First-principles data

GaP3 [R-3m] | optPBE-vdW | density of states within about 0.2 eV of the Fermi level 0.159 states/eV per atom
In<sub>3</sub>Pd<sub>2</sub>Cu [P4/mmm] | HSEsol+SOC | density of states within about 0.2 eV of the Fermi level 0.253 states/eV per atom